First-principles data

compound  functional  remark  Ti-O separation at the saddle point for the dissociating bond [angstrom]  transition-state O–H distance for the bond being formed [angstrom]  transition-state imaginary-mode wavenumber with immobile slab atoms, sign dropped [cm^-1]  total net Bader charge of the adsorbed species in the TS geometry [e]  zero-point energy correction to the forward activation energy [eV]
reaction Ti(CH3CH(CH3)O)4* + H* → Ti(CH3CH(CH3)O)3* + CH3CH(CH3)OH* on Si/Ti-terminated C54-TiSi2(131) (axes a < b < c)  rev-vdW-DF2  the saddle is only one stage's, and another may be higher; DFT didn't follow the whole path  2.37  1.29  1296  -0.28  -0.05